Within SevenNet-0 (machine-learned potential), GaIn2Sb3 (space group Cc) is found to have a wavenumber of the lowest-lying optical phonon at the Brillouin zone centre (negative if imaginary) of 38.88 1/cm. wurtzite AlN (space group P63mc) was studied in PBE, where its wavenumber of the lowest-lying optical phonon at the Brillouin zone centre (negative if imaginary) equals 235.1 1/cm. Within PBE, Al2NbTi (space group P4/mmm) is found to have a wavenumber of the lowest-lying optical phonon at the Brillouin zone centre (negative if imaginary) of 145.8 1/cm. Na2KSbI6 (space group P4/m) was studied in PBE, where its wavenumber of the lowest-lying optical phonon at the Brillouin zone centre (negative if imaginary) equals -68.23 1/cm. SiGe7 (space group P-43m) (+2% biaxial strain in the (110) plane) was studied in r²SCAN, where its wavenumber of the lowest-lying optical phonon at the Brillouin zone centre (negative if imaginary) equals 85.74 1/cm. Within LDA, ZrHf3O8 (space group P2/m) (on the lattice of ZrTi3O8) is found to have a wavenumber of the lowest-lying optical phonon at the Brillouin zone centre (negative if imaginary) of -74.21 1/cm, a mean high-frequency relative permittivity of 5.030 and a directionally averaged long-wavelength refractive index of 2.243. Within EAM (force field), AuPt3 (space group Pm-3m) is found to have a wavenumber of the lowest-lying optical phonon at the Brillouin zone centre (negative if imaginary) of 85.78 1/cm. AuPt (space group P4/mmm) ((110) biaxial strain, ε = +1%) was studied in PBE, where its wavenumber of the lowest-lying optical phonon at the Brillouin zone centre (negative if imaginary) equals 81.40 1/cm. Within Tersoff (force field), 4H-SiC (external pressure of 2.5 GPa) is found to have a wavenumber of the lowest-lying optical phonon at the Brillouin zone centre (negative if imaginary) of 215.9 1/cm. Cu3NiCo2 (space group P-3m1) was studied in MACE-MPA-0 (machine-learned potential), where its wavenumber of the lowest-lying optical phonon at the Brillouin zone centre (negative if imaginary) equals 60.86 1/cm. Within PBEsol, NbO (space group Pm-3m) ((001) biaxial strain, ε = +2%) is found to have a wavenumber of the lowest-lying optical phonon at the Brillouin zone centre (negative if imaginary) of 138.2 1/cm. KMgP (space group P4/nmm) (-4.5% biaxial strain in the (110) plane) was studied in r²SCAN, where its wavenumber of the lowest-lying optical phonon at the Brillouin zone centre (negative if imaginary) equals 101.7 1/cm, its mean high-frequency relative permittivity equals 5.340 and its directionally averaged long-wavelength refractive index equals 2.311. A two-dimensional crystal of GaInSSe (in-plane εxx = εyy = +3%) was studied in LDA, where its wavenumber of the lowest-lying optical phonon at the Brillouin zone centre (negative if imaginary) equals 51.73 1/cm. TlYS2 (space group R-3m) was studied in PBEsol, where its wavenumber of the lowest-lying optical phonon at the Brillouin zone centre (negative if imaginary) equals 49.85 1/cm. CdZn2O3 (space group Cmc2_1) ((001) biaxial strain, ε = +2%) was studied in PET-OMat-S+D3(BJ) (machine-learned potential), where its wavenumber of the lowest-lying optical phonon at the Brillouin zone centre (negative if imaginary) equals 77.18 1/cm. Within r²SCAN, anatase TiO2 (space group I4_1/amd) is found to have a wavenumber of the lowest-lying optical phonon at the Brillouin zone centre (negative if imaginary) of 137.7 1/cm. Within rev-vdW-DF2, Zr2Ag (space group I4/mmm) (at 1.5 GPa) is found to have a wavenumber of the lowest-lying optical phonon at the Brillouin zone centre (negative if imaginary) of 119.3 1/cm. SnRh (space group P6_3/mmc) was studied in CHGNet 0.3.0 (machine-learned potential), where its wavenumber of the lowest-lying optical phonon at the Brillouin zone centre (negative if imaginary) equals 65.55 1/cm. Within optB88-vdW, 1T-TiSe2 is found to have a wavenumber of the lowest-lying optical phonon at the Brillouin zone centre (negative if imaginary) of 120.3 1/cm. SnGe3Se2Te2 (space group C2/m) was studied in MACE-MPA-0 (machine-learned potential), where its wavenumber of the lowest-lying optical phonon at the Brillouin zone centre (negative if imaginary) equals -66.66 1/cm. InGa2SbN4 (space group P-42m) was studied in SevenNet-l3i5 (machine-learned potential), where its wavenumber of the lowest-lying optical phonon at the Brillouin zone centre (negative if imaginary) equals 110.5 1/cm. GaIn3AsSb3 (space group Pmm2) was studied in PET-OMAD-S (machine-learned potential), where its wavenumber of the lowest-lying optical phonon at the Brillouin zone centre (negative if imaginary) equals 37.74 1/cm. Sn6S (space group P-31c) was studied in GFN1-xTB (tight binding), where its wavenumber of the lowest-lying optical phonon at the Brillouin zone centre (negative if imaginary) equals 45.86 1/cm. Within EAM (force field), FePt2Co (space group R-3m) is found to have a wavenumber of the lowest-lying optical phonon at the Brillouin zone centre (negative if imaginary) of 50.91 1/cm. Within MACE-MPA-0 (machine-learned potential), rutile NbO2 (space group P4_2/mnm) is found to have a wavenumber of the lowest-lying optical phonon at the Brillouin zone centre (negative if imaginary) of 98.78 1/cm. Within LDA, HgCdSSe (space group Pmm2) is found to have a wavenumber of the lowest-lying optical phonon at the Brillouin zone centre (negative if imaginary) of 29.30 1/cm. GaInAs2 (space group P3m1) ((0001) biaxial strain, ε = +0.8%) was studied in MACE-MPA-0 (machine-learned potential), where its wavenumber of the lowest-lying optical phonon at the Brillouin zone centre (negative if imaginary) equals 39.28 1/cm. wurtzite SiGe (uniaxially strained by -3% along [11-20]) was studied in PW91, where its wavenumber of the lowest-lying optical phonon at the Brillouin zone centre (negative if imaginary) equals 68.26 1/cm. Within PBEsol, ScF3 (space group P-3m1) is found to have a wavenumber of the lowest-lying optical phonon at the Brillouin zone centre (negative if imaginary) of 157.3 1/cm and a mean high-frequency relative permittivity of 2.839. Within PBE, α-GeTe (space group R3m) is found to have a wavenumber of the lowest-lying optical phonon at the Brillouin zone centre (negative if imaginary) of 91.99 1/cm. Within PBEsol, zinc-blende HfC (uniaxially strained by -1.2% along [111]) is found to have a wavenumber of the lowest-lying optical phonon at the Brillouin zone centre (negative if imaginary) of 559.7 1/cm. Cs2Se3 (space group Cmc2_1) was studied in PBEsol, where its wavenumber of the lowest-lying optical phonon at the Brillouin zone centre (negative if imaginary) equals 23.93 1/cm.